With DFT-r2SCAN, we obtain for the (100) face of orthorhombic CaGa2Sn (Pnma) (10.7 Å film) (remark: doubtful) an average DOS within approximately ±0.2 eV of the Fermi level of 0.315 states/eV per atom.

Calculations on the (110) surface of TiW2 (I4/mmm) (11.1 Å film) with DFT (LDA) yield an average DOS within approximately ±0.2 eV of the Fermi level of 0.938 states/eV per atom.

Calculations on a 2D sheet of monoclinic RhMnSe4 (P2/m) (2 layers) with r2SCAN+rVV10 yield an average DOS within approximately ±0.2 eV of the Fermi level of 0.505 states/eV per atom, a spin polarization around the Fermi energy of -2.15 % and a max. atomic spin moment ms of 3.305 Bohr magnetons.

With vdW-DF-cx, we obtain for a (100)-oriented film of TiPt5 (about 10 Å thick, with Co for the outermost Pt) (remark: doubtful) an average DOS within approximately ±0.2 eV of the Fermi level of 1.197 states/eV per atom, a spin polarization around the Fermi energy of -60.52 % and a max. atomic spin moment ms of 1.675 Bohr magnetons.

Calculations on the (001) face of monoclinic NbPt2Pd6 (C2/m) (17.7 Å film) with DFT-HSE06 yield an average DOS within approximately ±0.2 eV of the Fermi level of 0.508 states/eV per atom.

Calculations on the (100) surface of LaAg2Zn2 (I4/mmm) (4.3 Å film) with DFT-PBEsol yield an average DOS within approximately ±0.2 eV of the Fermi level of 0.874 states/eV per atom.

Calculations on the (100) face of tetragonal Ba8La (I4/mmm) (12.6 Å film) with DFT-r2SCAN yield an average DOS within approximately ±0.2 eV of the Fermi level of 2.022 states/eV per atom.

With HISS, we obtain for the (110) face of tetragonal Pd2Al (I4/mmm) (14.5 Å film) an average DOS within approximately ±0.2 eV of the Fermi level of 0.261 states/eV per atom.

Calculations on the (110) face of tetragonal Ni3Cu (P4/mmm) (8.7 Å film) with DFT-HSE06 (remark: doubtful: the run may have ended in a false, metastable or unconverged electronic or spin state) yield an average DOS within approximately ±0.2 eV of the Fermi level of 0.206 states/eV per atom, a spin polarization around the Fermi energy of 8.29 % and a max. atomic spin moment ms of 0.981 Bohr magnetons.

Calculations on the (100) face of tetragonal LaPd2Ga2 (P4/nmm) (4.4 Å film) with OFR2 (remark: doubtful) yield an average DOS within approximately ±0.2 eV of the Fermi level of 0.674 states/eV per atom.

Calculations on the (100) face of tetragonal ZrTaSi (P4/nmm) (3.8 Å film) with DFT-HSE06 yield an average DOS within approximately ±0.2 eV of the Fermi level of 0.595 states/eV per atom.

Calculations on the (100) surface of La2NBi (P4/nmm) (7.2 Å film) with DFT-r2SCAN yield an average DOS within approximately ±0.2 eV of the Fermi level of 0.275 states/eV per atom.

With HISS, we obtain for the (001) surface of TiPd2 (I4/mmm) (8.6 Å film) an average DOS within approximately ±0.2 eV of the Fermi level of 0.647 states/eV per atom.

Calculations on the (10-10) face of rhombohedral SrRh2Zn (R-3m) (7.6 Å film) with r2SCAN+D3(BJ)-ATM yield an average DOS within approximately ±0.2 eV of the Fermi level of 0.969 states/eV per atom.

Calculations on the (100) face of tetragonal Nb2Ir2In (P4/mbm) (11.5 Å film) with DFT-HSE06 yield an average DOS within approximately ±0.2 eV of the Fermi level of 0.558 states/eV per atom.

Calculations on the (001) face of orthorhombic Ti3VC3 (Cmcm) (10.8 Å film) with DFT-HSE06 yield an average DOS within approximately ±0.2 eV of the Fermi level of 0.360 states/eV per atom.

With DFT-HSE06, we obtain for NiCu2Al (I-4m2) an average DOS within approximately ±0.2 eV of the Fermi level of 0.316 states/eV per atom and an avg. Fermi velocity vF of 9.114 10⁵ m/s.

Calculations on orthorhombic WRh (Pmma) with r2SCAN+rVV10 yield an average DOS within approximately ±0.2 eV of the Fermi level of 0.701 states/eV per atom and an avg. Fermi velocity vF of 5.438 10⁵ m/s.

With DFT (LDA), we obtain for a 2D sheet of trigonal Li2RuBr6 (P-31m) (1 layer) an average DOS within approximately ±0.2 eV of the Fermi level of 0.663 states/eV per atom, a spin polarization around the Fermi energy of -99.38 % and a max. atomic spin moment ms of 1.363 Bohr magnetons.

With r2SCAN+rVV10, we obtain for the (101) face of tetragonal Zr4CoPd (P4/mcc) (6.2 Å film) an average DOS within approximately ±0.2 eV of the Fermi level of 1.039 states/eV per atom.

Calculations on the (100) surface of Mn2Ga5 (P4/mbm) (4.3 Å film) with BEEF-vdW yield an average DOS within approximately ±0.2 eV of the Fermi level of 0.722 states/eV per atom and a max. atomic spin moment ms of 3.149 Bohr magnetons.

Calculations on the (101) face of tetragonal W2Co (I4/mcm) (7.4 Å film) with DFT-r2SCAN yield an average DOS within approximately ±0.2 eV of the Fermi level of 0.992 states/eV per atom.

With DFT (LDA), we obtain for a (110)-oriented film of MgAg2Cu (about 11 Å thick, with Au for the outermost Ag) an average DOS within approximately ±0.2 eV of the Fermi level of 0.299 states/eV per atom.

With r2SCAN+SOC, we obtain for the (010) face of orthorhombic VPd6Cu5 (Cmmm) (11.7 Å film) an average DOS within approximately ±0.2 eV of the Fermi level of 0.503 states/eV per atom.

Calculations on a (11-20)-oriented film of V2IrC (about 7 Å thick (on the ordered crystal's own axes), with Co for the outermost Ir) with DFT-PBEsol yield an average DOS within approximately ±0.2 eV of the Fermi level of 1.035 states/eV per atom, a spin polarization around the Fermi energy of -3.34 % and a max. atomic spin moment ms of 0.568 Bohr magnetons.

With WC, we obtain for the (110) face of tetragonal HfZrAg2 (P4mm) (4.8 Å film) an average DOS within approximately ±0.2 eV of the Fermi level of 1.134 states/eV per atom.

With DFT-r2SCAN, we obtain for tetragonal TiFe2Al5 (I4/mmm) an average DOS within approximately ±0.2 eV of the Fermi level of 0.482 states/eV per atom, a spin polarization around the Fermi energy of -47.54 % and a max. atomic spin moment ms of 2.474 Bohr magnetons.

With DFT-HSE06, we obtain for the (100) face of tetragonal Fr2WOCl5 (I4mm) (14.3 Å film) an average DOS within approximately ±0.2 eV of the Fermi level of 0.508 states/eV per atom.

With DFT-r2SCAN, we obtain for the (110) face of tetragonal Co3Ga2Al (P4/mmm) (8.0 Å film) an average DOS within approximately ±0.2 eV of the Fermi level of 0.643 states/eV per atom.

With DFT-PBEsol, we obtain for the (110) face of orthorhombic USeTe (Pnma) (7.3 Å film) an average DOS within approximately ±0.2 eV of the Fermi level of 2.273 states/eV per atom, a spin polarization around the Fermi energy of 99.96 % and a max. atomic spin moment ms of 2.084 Bohr magnetons.

With WC, we obtain for WNi8 (I4/mmm) an average DOS within approximately ±0.2 eV of the Fermi level of 1.232 states/eV per atom.

Calculations on the (100) face of orthorhombic Nb2WTiO8 (Cmmm) (10.2 Å film) with DFT-HSE06 yield an average DOS within approximately ±0.2 eV of the Fermi level of 0.238 states/eV per atom.